Computed values

Hf3GeO8 (No. 121) / r²SCAN+rVV10 / theoretical density: 9.50 g/cm³ / energy relative to competing phases: 10 meV/atom / cohesive energy: 7.28 eV atom⁻¹
GaRh2V3O12 (No. 2) / r²SCAN+U / theoretical density: 4.42 g/cm³ / energy relative to competing phases: 34 meV/atom
LuBi2O4Cl (P4/mmm) / rev-vdW-DF2 / theoretical density: 8.72 g/cm³ / energy relative to competing phases: -45 meV/atom
Ti6IrGa (Pm-3) / r²SCAN / theoretical density: 7.14 g/cm³ / energy relative to competing phases: 9 meV/atom / cohesive energy: 5.23 eV atom⁻¹ / total DOS at the Fermi energy: 0.65 per eV per atom